At the r2SCAN+rVV10 level, Cu2MgGeTe4 [I-42m] shows a D_calc of 5.44 g/cm³, an E_compound − E_competing phases of 31 meV/atom and a cohesive energy of the solid of 3.33 eV per atom. According to HSE06, La3Zn3Ge2SbO14 [P321] has a calculated energy gap of 4.84 eV. At the AMSET without the carriers' screening of phonons (r2SCAN's bands fitted to HSE06's, with spin-orbit coupling) level, Mg4Se3S [R3m] shows a hole mobility at 600 K (AMSET) of 3 cm²/(V s), an AMSET-calculated p-type power factor maximized over carrier concentration at 600 K of 4.3 μW/(cm K²), an AMSET-predicted Seebeck coefficient α at nh = 10¹⁹ cm⁻³ and T = 600 K of 436 μV/K, a peak p-type ZT at 600 K with an assumed lattice thermal conductivity of 0.19, a hole drift mobility along the second-best axis at T = 600 K from AMSET of 5 cm²/(V s) and a polar optical phonon scattering rate of holes in the pure crystal at 600 K of 272.4 per ps. According to r²SCAN, MgZn3Se4 [I-42m] has an E_f of -1.00 eV per atom.